DFT results

monoclinic HfO2 (space group P21/c), Lu on Hf's site next to Sn on Hf's site, charge 0, spin 1/2, about C1 symmetry, nucleus: O with 3 Hf at 2.04 to 2.13 Å, 2.79 Å from the atom with the most spin by HSE06 -> smallest-magnitude principal value of the ¹⁷O hyperfine tensor 0.49 MHz, oxygen-17 hyperfine interaction tensor eigenvalue with the middle absolute value 0.61 MHz, principal component of A(¹⁷O) with the largest absolute value -10.4 MHz, A_iso^core(¹⁷O) 2.89 MHz